Calculated properties

Ir(C₂H₄)₂(acac)/O₂ thermal ALD process for Ir on Ir(211), doses: 10 Pa for 2 s then 100 Pa for 10 s, with 5 s purges, acac: acetylacetonate; a mean-field microkinetic model on optB88-vdW//rev-vdW-DF2 (worse than guessing on published processes) (remark: this model missed its lab check; every site acts as a step edge in the model; the model has no sink for the precursor's carbon, so any that stays limits growth; crowding rests on a rough rule; no growth of Ir, with solid IrO2 favoured; that may be false, as this functional puts deposition too far uphill); net growth per cycle (GPC) of Ir at 100 °C -0.017 atoms/nm²; net growth per cycle (GPC) of Ir at 200 °C 0.10 atoms/nm²